DFT results

crystal	symmetry	system	method	ground-state Bader charge of O [e]
monoclinic HfO2	P21/c	Ba on Hf's site next to Sr on Hf's site, charge -2, on the O site with 3 Hf at 2.04 to 2.14 Å, atom: O with 1 O at 1.48 Å, 1 Hf at 2.09 Å, 1 Ba at 2.62 Å and 1 Sr at 2.88 Å, part of the defect	r²SCAN	-0.70